Crystal & Space group & Functional & Result \\
\hline
Y$_{3}$O$_{4}$Br & Cmcm, no. 63 & hybrid DFT (HSE06) & theoretical E$_{g}$^dir 5.82 eV; density 4.95 g cm⁻³; energy relative to competing phases 0 meV per atom \\
Cs$_{2}$GeI$_{4}$Cl$_{2}$ & I4/mmm, no. 139 & hybrid DFT (HSE06) & theoretical E$_{g}$^dir 0.60 eV \\